compound	space group	system	functional	remark	result
CoNi3Al8	Pm-3m	-	HSE06 hybrid DFT	-	incompressibility 122 GPa
ε1-Cu$_3$Ge	Pmmn, no. 59	-1.5% uniaxial strain along [001]	r2SCAN+D3(BJ)-ATM	-	V/N 12.2 A^3/atom
hexagonal NaTlSe$_2$	P$\bar{6}$m2, no. 187	-	SCAN+rVV10	-	V/N 28.4 A^3/atom
rhombohedral ZrSn$_5$N$_8$	R$\bar{3}$m, no. 166	-	r2SCAN meta-GGA	-	frequency of the lowest Γ-point optical mode (negative values denote imaginary frequencies) 87.22 cm^-1; isotropic average of the lattice thermal conductivity tensor at 300 K 26.07 W/m·K; κ$_L$ (⊥ c, 300 K) 25.59 W/m·K; c-axis component of the lattice thermal conductivity tensor at 300 K 27.03 W/m·K; isotopically pure lattice thermal conductivity κ$_{pure}$ at 300 K, averaged over x, y and z 26.99 W/m·K
monoclinic Cs$_2$AcLaSe$_4$	P2/m, no. 10	-	r2SCAN meta-GGA	-	V/N 37.8 A^3/atom
monoclinic BaSrAg$_2$S$_2$Se	Cm, no. 8	at 3 GPa	DFT (PBEsol)	-	V/N 24.4 A^3/atom
monoclinic Tl$_2$ThSnS$_4$	P2/m, no. 10	-	HISS+SOC	-	V/N 27.9 A^3/atom
MgAuZn2	I-4m2	-	r2SCAN meta-GGA	-	incompressibility 92 GPa
monoclinic ordered Pb$_2$SnSe$_{0.5}$S$_{0.5}$Te$_2$	Cm, no. 8	-	r2SCAN meta-GGA	doubtful: the cells may differ in a second way, such as a distortion that only some of them made, so their differences needn't come from the stated change	maximum zone-centre phonon frequency ω$_{max}$ of the modelled cell 191.3 cm^-1; formation energy referenced to the P3m1 phases of Pb$_2$SnSeTe$_2$ and Pb$_2$SnSTe$_2$ -1.199 meV atom⁻¹
trigonal ZnZr	P$\bar{3}$m1, no. 164	on the lattice of MgZr	DFT (PBEsol)	doubtful: a control may not isolate what it is meant to, or may not be quite as described	in-plane ρ$_0$ × λ (⊥ c) 11.97 10⁻¹⁶ Ω m²; ρλ along the c-axis 10.32 10⁻¹⁶ Ω m²
tetragonal TaFeRh$_2$	P4/mmm, no. 123	-	HSE06 hybrid DFT	doubtful	G$_{Hill}$ 109.1 GPa; Hill-averaged Young's modulus 283.7 GPa; C11 325.7 GPa; C12 164.1 GPa; C13 195.7 GPa; C33 384.6 GPa
cubic antiperovskite Ca$_3$GeO	Pm$\bar{3}$m, no. 221	at 2 GPa	SOGGA11	doubtful	frequency of the lowest Γ-point optical mode (negative values denote imaginary frequencies) 113.7 cm^-1